First-principles data

Crystal & Space group & Case & Functional & Remark & Result \\
\hline
BeH2 & I-42d & - & r²SCAN & - & bulk modulus K 23 GPa \\
Ba2IrNbO6 & Fm-3m, cubic & gap: HSE06, wavelength: 589, thickness: 500 & an independent-particle absorption spectrum (r2SCAN+rVV10, shifted to HSE06's gap) & - & calculated blueshift of the optical absorption onset from the electronic band gap 0.69 eV; polarization anisotropy of the absorption onset 0.00 eV; absorption coefficient at 589 nm 0.00 per μm; maximum theoretical power conversion efficiency (PCE) of a solar absorber layer 500 nm thick 1.1 %; 589 nm refractive index 2.56; Δn(589 nm) 0.000 \\
Sc2ZrIn & P4/mmm & - & r²SCAN & - & calculated bandgap 0.00 eV \\
CN2Sm & R-3m, rhombohedral & - & r²SCAN & 4f levels left out & calculated bandgap 0.00 eV \\